low-density amorphous InGaZnO$_4$ (4.75 g/cm³), Ga atom (bonded to 4 O; 3.83 Å from the defect) at interstitial H (charge +1; as a hydroxyl; nearest metals Ga at 2.4 Å, Ga at 2.6 Å, Zn at 2.7 Å, Zn at 2.9 Å and In at 3.2 Å) by LAK on r²SCAN geometries (remark: such values missed their lab check; a learned potential made the glass) → quadrupole coupling C_Q of ⁷¹Ga 23.6 MHz